When W3Ag (space group #221) is calculated with GGA-PBEsol (remark: without LO-TO splitting), the highest phonon wavenumber at q = 0 (without LO–TO splitting) is 214 cm⁻¹.
When Mo3Ru2Al (space group P4/mmm) is calculated with GGA-PBEsol (remark: without LO-TO splitting), the highest phonon wavenumber at q = 0 (without LO–TO splitting) is 341 cm⁻¹.
When Ca2ZnN2 (space group #139) (P = 8 GPa) is calculated with GGA-PBEsol (remark: without LO-TO splitting), the highest phonon wavenumber at q = 0 (without LO–TO splitting) is 719 cm⁻¹.
We ran EAM (force field) on D022 TaAl3 ((110)-plane biaxial strain: -2.4%) (remark: without LO-TO splitting) and found that its highest phonon wavenumber at q = 0 (without LO–TO splitting) is 314 cm⁻¹.